DFT results

- clean Ru(0001), reaction HfCp(NMe2)3 → C11H22HfN3* + H* (by C-H scission; HfCp(NMe2)3 = (cyclopentadienyl)tris(dimethylamido)hafnium) at a full inhibitor layer of 2,2,6,6-tetramethyl-3,5-heptanedione (enol) (bound by Hthd → C11H19O2* + ½ H2; 1.9 per nm²), cell footprint 1.57 nm²: optB88-vdW//r²SCAN+rVV10 (remark: not checked against measurements) transition-state energy (relative to the separated reactants) 1.45 eV, activation barrier (from the adsorbed state) 2.33 eV, shift of the transition-state energy by the inhibitor (inhibited less uninhibited surface, each at its best site) 3.62 eV
- amorphous Si3N4 with 4.3 NH2 and 4.3 NH per nm², reaction N-H* + MoO2Cl2 → N-MoO2Cl* + HCl at a full inhibitor layer of pivalic acid (bound by tBuCOOH + NH2* → C5H9O2* + NH3; 3.4 per nm²), 1.16 nm² cell: r²SCAN+rVV10 (remark: not checked against measurements; from a constrained structure, not a true saddle; its edge-sharing tetrahedra may be unusually reactive; one patch of a glass that a learned potential made; the slab has a lower form) transition-state energy (relative to the separated reactants) 2.94 eV, activation barrier (from the adsorbed state) 3.28 eV
- amorphous SiO2 with 4.1 OH per nm², reaction [C2H3O2]* + Ru(dmpd)2 → dmpd* + [C2H3O2]Ru(dmpd) (Ru(dmpd)2 = bis(2,4-dimethylpentadienyl)ruthenium) at a full inhibitor layer of acetic acid (bound by AcOH + OH* → C2H3O2* + H2O; 3.4 per nm²), 1.45 nm² cell: ωB97M-V//r²SCAN+rVV10 (remark: not checked against measurements; a higher saddle may lie on the way; from a constrained structure, not a true saddle; one patch of a glass that a learned potential made; the slab has a lower form) transition-state energy (relative to the separated reactants) 2.65 eV, activation barrier (from the adsorbed state) 3.52 eV
- TiN(111) with θ(O) = 1 at the next N sites and θ(H) = 1/3 on top of the O, reaction [C5H13O2Si]* + Ru(tmm)(CO)3 → [C5H13O2Si]Ru(tmm)(CO)2* + CO (Ru(tmm)(CO)3 = tricarbonyl(trimethylenemethane)ruthenium) at a full inhibitor layer of trimethoxy(propyl)silane (bound by Si(nPr)(OMe)3 + H* → SiC5H13O2* + CH4O; 1.8 per nm²), less one molecule per cell,, cell footprint 1.62 nm²: optB88-vdW//r²SCAN+rVV10 (remark: not checked against measurements) transition-state energy (relative to the separated reactants) 0.82 eV, activation barrier (from the adsorbed state) 1.81 eV, reaction energy (from the separated reactants to the adsorbed products) 0.55 eV, reaction energy (from the separated reactants to the separated products) 0.90 eV
- clean W(110), reaction HfCp(NMe2)3 → Hf(C5H5)(NMe2)2* + NMe2* (HfCp(NMe2)3 = (cyclopentadienyl)tris(dimethylamido)hafnium) at a full inhibitor layer of benzenethiol (bound by PhSH → C6H5* + S* + ½ H2; 2.0 per nm²), cell footprint 1.48 nm²: rev-vdW-DF2//r²SCAN+rVV10 (remark: not checked against measurements; the inhibitors move aside, over an unknown barrier) transition-state energy (relative to the separated reactants) 1.58 eV, activation barrier (from the adsorbed state) 2.47 eV, shift of the transition-state energy by the inhibitor (inhibited less uninhibited surface, each at its best site) 3.96 eV, reaction energy (from the separated reactants to the adsorbed products) 0.79 eV
- clean Mo(110), reaction Hf(NMe2)4 → C8H23HfN4* + H* (by C-H scission; Hf(NMe2)4 = tetrakis(dimethylamido)hafnium) at a full inhibitor layer of ethanol (bound by EtOH → C2H5O* + ½ H2; 5.9 per nm²), cell footprint 1.54 nm²: optB88-vdW//r²SCAN+rVV10 (remark: not checked against measurements; an unconfirmed saddle) transition-state energy (relative to the separated reactants) 1.02 eV, activation barrier (from the adsorbed state) 1.89 eV, shift of the transition-state energy by the inhibitor (inhibited less uninhibited surface, each at its best site) 3.80 eV
- amorphous Al₂O₃ surface bearing 7.2 OH groups per nm², reaction [C4H7O2]* + Mo(CO)6 → [C4H7O2]Mo(CO)5* + CO at a full inhibitor layer of butanoic acid (bound by nPrCOOH + OH* → C4H7O2* + H2O; 4.5 per nm²), less one molecule per cell,, cell footprint 1.11 nm²: rev-vdW-DF2//r²SCAN+rVV10 (remark: not checked against measurements; an unconfirmed saddle; one patch of a glass that a learned potential made; the reference layer relaxed to a lower form; the slab has a lower form) transition-state energy (relative to the separated reactants) 0.99 eV, activation barrier (from the adsorbed state) 1.64 eV
- amorphous HfO₂ surface bearing 6.7 OH groups per nm², reaction O-H* + HfCp2Cl2 → O-Hf(C5H5)2Cl* + HCl (HfCp2Cl2 = dichlorobis(cyclopentadienyl)hafnium) at a full inhibitor layer of (dimethylamino)trimethylsilane (bound by SiMe3(NMe2) + H* → SiC3H9* + C2H7N; 2.5 per nm²), less one molecule per cell,, cell footprint 1.19 nm²: optB88-vdW//r²SCAN+rVV10 (remark: not checked against measurements; from a constrained structure, not a true saddle; one patch of a glass that a learned potential made) transition-state energy (relative to the separated reactants) 0.30 eV, activation barrier (from the adsorbed state) 1.60 eV, shift of the transition-state energy by the inhibitor (inhibited less uninhibited surface, each at its best site) 0.98 eV
- bare Cu(111), reaction [C3H7Cl2Si]* + HfCp(NMe2)3 → NMe2* + [C3H7Cl2Si]Hf(C5H5)(NMe2)2* (HfCp(NMe2)3 = (cyclopentadienyl)tris(dimethylamido)hafnium) at a full inhibitor layer of trichloro(propyl)silane (bound by Si(nPr)Cl3 → SiC3H7Cl2* + Cl*; 2.0 per nm²), 1.48 nm² cell: r²SCAN+rVV10 (remark: not checked against measurements; an unconfirmed saddle) transition-state energy (relative to the separated reactants) 0.80 eV, activation barrier (from the adsorbed state) 1.65 eV